Simulation summary

LAK ΔSCF on r2SCAN geometries gives the mean line of the regular Hf atoms 3 to 5.5 Å from the metal in the monoclinic HfO2(010) in a stack of TiN(001)/m-HfO2(010)/TiN(001) stack with 7.5 extra O atoms per nm² (remark: one small model of the interface; the oxide's binding energies are probably too high) a Hf 4f chemical shift with respect to HfF4 vapour (solid's binding energy from the Fermi level, vapour's from the vacuum level) of -8.55 eV. PBEsol ΔSCF on r2SCAN geometries gives a Hf atom (bonded to 5 O at 2.02 to 2.50 Å and 1 W at 2.92 Å; 2.5 Å into the monoclinic HfO2(010) from the electrode's outer plane) in a stack of monoclinic HfO2(010) between W(110) electrodes (remark: atoms' shifts narrowly missed their lab check; one small model of the interface; a final state screened by an electron from the metal, up to 1 eV under the poorly screened one; the oxide's binding energies are probably too high) a Hf 4f chemical shift with respect to HfF4 vapour (solid's binding energy from the Fermi level, vapour's from the vacuum level) of -9.58 eV. PBEsol ΔSCF on r2SCAN geometries gives a Hf atom (bonded to 6 O at 2.07 to 2.48 Å and 1 C at 2.12 Å; bonded to the added C; 2.8 Å into the orthorhombic Hf0.5Zr0.5O2 from the electrode's outer plane that the polarization points towards) at C on O's site (1.4 Å outside the electrode's outer plane that the polarization points towards) in a stack of orthorhombic Hf0.5Zr0.5O2 sandwiched between two TiN(111) electrodes with 5.6 extra O/nm² (remark: atoms' shifts narrowly missed their lab check; one small model of the interface; the oxide has a head-to-head domain wall; a final state screened by an electron from the metal, up to 1 eV under the poorly screened one; the oxide's binding energies are probably too high) a Hf 4f chemical shift with respect to HfF4 vapour (solid's binding energy from the Fermi level, vapour's from the vacuum level) of -8.87 eV. LAK ΔSCF on r2SCAN geometries gives a Hf atom (bonded to 6 O at 2.01 to 2.49 Å and 1 Al at 3.08 Å; 2.8 Å into the monoclinic HfO2(001) from the electrode's outer plane) in a stack of Ti3AlC(001)/m-HfO2(001)/Ti3AlC(001) MIM structure (remark: atoms' shifts narrowly missed their lab check; one small model of the interface; the stack's own moments are left out; a final state screened by an electron from the metal, up to 1 eV under the poorly screened one; the oxide's binding energies are probably too high) a Hf 4f chemical shift with respect to HfF4 vapour (solid's binding energy from the Fermi level, vapour's from the vacuum level) of -8.41 eV. PBEsol ΔSCF on r2SCAN geometries predicts that a Hf atom (bonded to 4 O at 2.08 to 2.24 Å and 1 W at 2.80 Å; 2.5 Å into the orthorhombic Hf0.5Zr0.5O2 from the electrode's outer plane that the polarization points towards) in a stack of orthorhombic Hf0.5Zr0.5O2 capacitor with W(001) electrodes (remark: atoms' shifts narrowly missed their lab check; one small model of the interface; a final state screened by an electron from the metal, up to 1 eV under the poorly screened one; the oxide's binding energies are probably too high) has a Hf 4f chemical shift with respect to HfF4 vapour (solid's binding energy from the Fermi level, vapour's from the vacuum level) of -9.28 eV. r2SCAN ΔSCF predicts that a Hf atom (bonded to 5 O at 2.02 to 2.25 Å and 1 N at 2.20 Å; 2.4 Å into the monoclinic HfO2(001) from the electrode's outer plane) in a stack of TaN(001)/m-HfO2(001)/TaN(001) MIM structure (remark: atoms' shifts narrowly missed their lab check; one small model of the interface; the stack has a lower, rebuilt form; a final state screened by an electron from the metal, up to 1 eV under the poorly screened one; the oxide's binding energies are probably too high) has a Hf 4f chemical shift with respect to HfF4 vapour (solid's binding energy from the Fermi level, vapour's from the vacuum level) of -8.43 eV. LAK ΔSCF on r2SCAN geometries predicts that a Hf atom (bonded to 1 C at 2.00 Å and 5 O at 2.11 to 2.36 Å; bonded to the added C; 3.6 Å into the amorphous HfO2 from the electrode's outer plane) at C on O's site (2.1 Å into the amorphous HfO2 from the electrode's outer plane) in a stack of a-HfO2/a-SiO2 capacitor with TiN(001) top and bottom electrodes and an extra 1.7 O atoms per nm² (remark: atoms' shifts narrowly missed their lab check; one small model of the interface; includes a wider rearrangement of the stack; the oxide's binding energies are probably too high) has a Hf 4f chemical shift with respect to HfF4 vapour (solid's binding energy from the Fermi level, vapour's from the vacuum level) of -8.99 eV. LAK ΔSCF on r2SCAN geometries predicts that a Hf atom (bonded to 6 O at 2.04 to 2.32 Å and 1 Pt at 3.44 Å; 3.3 Å into the amorphous HfO2 from the electrode's outer plane) in a stack of Pt(111)/a-HfO2/Pt(111) (remark: atoms' shifts narrowly missed their lab check; one small model of the interface; the stack has a lower, rebuilt form; the oxide's binding energies are probably too high) has a Hf 4f chemical shift with respect to HfF4 vapour (solid's binding energy from the Fermi level, vapour's from the vacuum level) of -9.07 eV.